Computed values

GGA-PBEsol gives a (110) slab of Cl2 Cs1 Rb1 (P4/mmm, No. 123) (13.5 Å film) an ionization potential (IP) of 5.78 eV.

HSE06@PBE predicts that the (110) surface of GeSiO4 (C2221) (5.0 Å film) has an ionization potential (IP) of 9.82 eV.